First-principles data

## C6H6BiCl4N3 in P-1
r2SCAN+rVV10 results
mean Bader charge on bismuth atoms: 1.72 e
mean Bader charge on carbon atoms: 0.14 e
mean Bader charge on nitrogen atoms: -0.51 e
mean Bader charge on hydrogen atoms: 0.25 e
mean Bader charge on chlorine atoms: -0.64 e

## monoclinic Tl₂ZnV₃F₁₂ in C2/m
r2SCAN+U results
N_6s(E_F) of Tl in states/(eV·Tl atom): 0.00
N_6p(E_F) of Tl in states/(eV·Tl atom): 0.008
N_3d(E_F) of Zn in states/(eV·Zn atom): 0.001
N_3d(E_F) of V in states/(eV·V atom): 0.72
N_2p(E_F) of F in states/(eV·F atom): 0.019

## monoclinic CaOsBr₆ in C2/m
r2SCAN+rVV10 results
electron DOS effective mass: 7.5 m₀
effective DOS N_c (T = 300 K): 5.1e+20 cm^-3
energy distance to the next-lowest conduction band with the same spin orientation: 0.00 eV
effective mass of a hole (m*_h): 2.8 m₀
density of states effective mass of holes: 3.3 m₀
300 K effective density of valence-band states N_V: 1.5e+20 cm^-3

## Pd3RhTe8 in C2/m
r2SCAN+rVV10 results
ε_2 at 0.5 eV excluding the intraband (Drude) term: 85
ε_2 at 0.75 eV excluding the intraband (Drude) term: 61
ε_2 at 1 eV excluding the intraband (Drude) term: 44
ε_2 at 1.25 eV excluding the intraband (Drude) term: 38
ε_2 at 1.5 eV excluding the intraband (Drude) term: 33
ε_2 at 2 eV excluding the intraband (Drude) term: 24

## MgTiPd2Bi2 in I-42d
HSE06 hybrid DFT results
calculated bandgap energy: 0.21 eV

## monoclinic CaScBO₄ in P2₁/m
r2SCAN shifted to the HSE06 gap results
optical absorption edge at 1 μm⁻¹ (direct transitions only): 5.62 eV
calculated energy difference ΔE (absorption onset minus band gap): 0.25 eV
optical absorption edge at 10 μm⁻¹ (direct transitions only): 6.65 eV
589 nm absorption coefficient due to k-conserving transitions: 0.00 per μm
ideal solar cell efficiency η (thickness L = 0.5 μm, direct absorption): 0.0 %

## orthorhombic La₃Rh₂Zn₂Si₄ in Immm
r2SCAN meta-GGA results
N_5d(E_F) of La in states/(eV·La atom): 0.56
N_4f(E_F) of La in states/(eV·La atom): 0.095
N_4d(E_F) of Rh in states/(eV·Rh atom): 0.56
N_3d(E_F) of Zn in states/(eV·Zn atom): 0.011
N_3p(E_F) of Si in states/(eV·Si atom): 0.47

## monoclinic BaAg₂GeSe₂S₂ in C2
r2SCAN+rVV10 results
electric field gradient (EFG) V_zz at sulfur nuclei: 12.7 ×10²¹ V/m²
(V_xx − V_yy)/V_zz at the S site: 0.67
magnitude of e²qQ/h at the S site: 21.3 MHz
highest-frequency S NQR line: 11.4 MHz

## rhombohedral Au₂SbTe in R3̄m, Mössbauer hyperfine parameters of 121Sb
r2SCAN meta-GGA results
Sb Mössbauer isomer shift with respect to InSb: -1.92 mm/s
Sb Mössbauer quadrupole coupling constant e²qQ: 1.34 mm/s
electric field gradient (EFG) V_zz at antimony nuclei: -3.05 ×10²¹ V/m²
(V_xx − V_yy)/V_zz at the Sb site: 0.00

## orthorhombic Nd₂CuO₄ in Cmce
r2SCAN meta-GGA results
m*_h,∥c: 0.52 m₀
hole effective mass along the a axis: 6.5 m₀
hole mass along the b-axis: 16 m₀

## rhombohedral MnNi₄Ga₃ in R3̄m
r2SCAN meta-GGA results
electric field gradient (EFG) V_zz at manganese nuclei: 0.11 ×10²¹ V/m²
(V_xx − V_yy)/V_zz at the Mn site: 0.00
magnitude of e²qQ/h at the Mn site: 0.892 MHz
highest-frequency Mn NQR line: 0.268 MHz

## Sr3Mg7Pd4 in C2/m
r2SCAN meta-GGA results
ε_2 at 3 eV excluding the intraband (Drude) term: 5.4
ε_2 at 5 eV excluding the intraband (Drude) term: 2.4

## orthorhombic Ag₂HgSiO₄ in Fmm2
r2SCAN shifted to the HSE06 gap results
static index of refraction (electronic only): 2.10
ion-clamped dielectric constant: 4.42
real part of the complex refractive index at 589 nm: 2.17
long-wavelength Δn: 0.114
birefringence at 589 nm: 0.155
optical absorption edge at 1 μm⁻¹ (direct transitions only): 1.53 eV

## trigonal LiAgBr₂ in P3m1
r2SCAN+rVV10 results
splitting of the top two valence bands: 0.00 eV

## orthorhombic Sr₂BiMnS₅ in Cmc2₁
r2SCAN shifted to the HSE06 gap results
calculated energy difference ΔE (absorption onset minus band gap): 0.23 eV
optical absorption edge at 10 μm⁻¹ (direct transitions only): 1.03 eV
589 nm absorption coefficient due to k-conserving transitions: 5.7 per μm
ideal solar cell efficiency η (thickness L = 0.5 μm, direct absorption): 18.9 %

## monoclinic Y₂I₃ in C2/m
r2SCAN+rVV10 results
hole mass m_h at 18 degrees from [101]: 3.4 m₀
hole mass along the b-axis: 5.1 m₀
hole mass m_h at 13 degrees from [101̄]: 14 m₀

## monoclinic Na₂MgIrO₄ in P2/m
HSE06 hybrid DFT results
largest magnitude of the magnetisation integrated over one Ir-centred atomic sphere: 0.52 Bohr magnetons

## monoclinic C₁₅H₁₃ClN₂O in P2₁
r2SCAN+rVV10 results
mean atomic volume: 10.0 Å^3/atom

## Cs3PbNp3S8 in R-3m
r2SCAN+rVV10 results
absolute local spin moment on Np including SOC: 3.04 Bohr magnetons
total spin magnetic moment with spin-orbit coupling: 9.59 μB per formula unit

## CmBr3 in Cmcm
r2SCAN+rVV10 results
conduction-band effective mass: 10.00 m₀

## tetragonal TaNiIrPt in I4̄m2
r2SCAN meta-GGA results
electron occupation of the 5d subshell per tantalum atom: 3.9
mean energy of the filled tantalum 5d states measured from the Fermi level: -3.47 eV
electron occupation of the 3d subshell per nickel atom: 8.8
mean energy of the filled nickel 3d states measured from the Fermi level: -1.64 eV
electron occupation of the 5d subshell per iridium atom: 8.0
mean energy of the filled iridium 5d states measured from the Fermi level: -3.22 eV

## Ba2MnN3 in Cmce
r2SCAN meta-GGA results
electric field gradient (EFG) V_zz at manganese nuclei: 1.05 ×10²¹ V/m²
(V_xx − V_yy)/V_zz at the Mn site: 0.86
magnitude of e²qQ/h at the Mn site: 8.40 MHz
highest-frequency Mn NQR line: 2.27 MHz

## cubic Cs₂YbFe(CN)₆ in Fm3̄m
r2SCAN shifted to the HSE06 gap results
589 nm absorption coefficient due to k-conserving transitions: 0.00 per μm
ideal solar cell efficiency η (thickness L = 0.5 μm, direct absorption): 10.3 %

## monoclinic Ag₂GaAl in C2/c
r2SCAN meta-GGA results
electric field gradient (EFG) V_zz at silver nuclei: -1.49 ×10²¹ V/m²
(V_xx − V_yy)/V_zz at the Ag site: 0.90
electric field gradient (EFG) V_zz at gallium nuclei: 4.19 ×10²¹ V/m²
(V_xx − V_yy)/V_zz at the Ga site: 0.59
magnitude of e²qQ/h at the Ga site: 17.3 MHz
highest-frequency Ga NQR line: 9.15 MHz

## orthorhombic CsRbAs₂P in Fmmm
r2SCAN+rVV10 results
electric field gradient (EFG) V_zz at phosphorus nuclei: -7.15 ×10²¹ V/m²
(V_xx − V_yy)/V_zz at the P site: 0.88

## tetragonal BaCe₂CuSe₅ in I4/mcm
r2SCAN+rVV10 results
magnitude of e²qQ/h at the Cu site: 6.94 MHz
highest-frequency Cu NQR line: 3.47 MHz

## monoclinic Ba₃CaNp₂O₉ in C2/m
r2SCAN meta-GGA results
Np–O nearest-neighbor distance: 2.08 angstrom
Ca–O nearest-neighbor distance: 2.28 angstrom
Ba–O nearest-neighbor distance: 2.89 angstrom

## La2Ni4GaP3 in P-4m2
r2SCAN meta-GGA results
magnitude of e²qQ/h at the Ga site: 41.0 MHz
highest-frequency Ga NQR line: 20.5 MHz

## orthorhombic TiPd₈Al₂ in Immm
r2SCAN meta-GGA results
electron occupation of the 3d subshell per titanium atom: 2.6
mean energy of the filled titanium 3d states measured from the Fermi level: -2.56 eV
electron occupation of the 4d subshell per palladium atom: 9.3
mean energy of the filled palladium 4d states measured from the Fermi level: -3.10 eV
electron occupation of the 3p subshell per aluminum atom: 2.1
mean energy of the filled aluminum 3p states measured from the Fermi level: -3.66 eV

## monoclinic Li₂PaZrS₄ in P2/m
r2SCAN meta-GGA results
calculated E_g^SOC: 0.00 eV

## orthorhombic Pt₃Ga₂Bi in Cmcm
r2SCAN meta-GGA results
spectral extent of optical hyperbolicity: 0.00 eV
average interband dielectric loss factor ε″ over the 800–2500 nm band: 54

## orthorhombic ScPd₂Ge in Cmcm
r2SCAN meta-GGA results
electric field gradient (EFG) V_zz at scandium nuclei: 1.70 ×10²¹ V/m²
(V_xx − V_yy)/V_zz at the Sc site: 0.78
magnitude of e²qQ/h at the Sc site: 9.04 MHz
highest-frequency Sc NQR line: 1.81 MHz
electric field gradient (EFG) V_zz at palladium nuclei: 6.06 ×10²¹ V/m²
(V_xx − V_yy)/V_zz at the Pd site: 0.56